* TlAs₃O₈ (P3̄, No. 147): HSEsol calculated band gap 3.86 eV
* Zn2SiO4 (Pnma): DFT-HSE06 calculated band gap 4.64 eV; vs experimental value: Zn2SiO4 (willemite, R-3): band gap 5.4 eV
* Ag₂CdSiO₄ (I4̄, No. 82): DFT-r2SCAN calculated band gap 0.22 eV
* Mg₄ZnTe₅ (R3m, No. 160): DD-r2SCANH with spin-orbit coupling calculated band gap 2.84 eV
* Ni₃(PO₄)(P₂O₇) (P2₁/c, No. 14): DFT-HSE06 calculated band gap 1.05 eV
* Na2Ti6O13 (C2/m): DFT-HSE06 calculated band gap 4.67 eV; vs experimental value: band gap 3.5 eV (powder)
* Sr₃Y₂Ge₃O₁₂ (Ia3̄d, No. 230): DFT-HSE06 calculated band gap 5.06 eV
* L12 YbTl₃: DFT-r2SCAN calculated band gap 0.00 eV
* Hf₅TaC₄ (C2/m, No. 12): DFT-r2SCAN calculated band gap 0.00 eV
* Mg₃ZnSe₄ (P4̄3m, No. 215): DFT-HSE06 calculated band gap 3.20 eV
* NaScHfO₄ (Pmc2₁, No. 26): DFT-r2SCAN calculated band gap 4.70 eV
* InSb₃S₆ (R3m, No. 160): r2SCAN+rVV10 calculated band gap 0.74 eV
* CuAu-ordered GaAlAs₂: DD-r2SCANH with spin-orbit coupling calculated band gap 1.84 eV
* AgMg₂GaTe₄ (I4̄2m, No. 121): DFT-HSE06 calculated band gap 2.15 eV
* AgMg₂InTe₄ (I4̄2m, No. 121): evGW0 calculated band gap 2.54 eV
* In₂SnSe (I4̄2d, No. 122), start: HSE06: GW (G0W0 from HSE06) calculated band gap 0.12 eV